With r2SCAN+rVV10, we obtain for non-crystalline 29.9In₂O₃·19.4Ga₂O₃·34.3SnO₂·16.4ZnO (remark: a learned potential made the glass; this method failed its lab check; its conductivities tend to be low) an AF thermal conductivity at 100 K of 0.453 W m-1 K-1, an AF thermal conductivity at 150 K of 0.599 W m-1 K-1, an AF thermal conductivity at 200 K of 0.698 W m-1 K-1, an AF thermal conductivity at 250 K of 0.767 W m-1 K-1, an AF thermal conductivity at 400 K of 0.873 W m-1 K-1 and an AF thermal conductivity at 500 K of 0.905 W m-1 K-1.

With r2SCAN+rVV10, we obtain for amorphous Zr48Al31Hf21 oxide (remark: a learned potential made the glass) a mass density of 5.75 g/cm^3.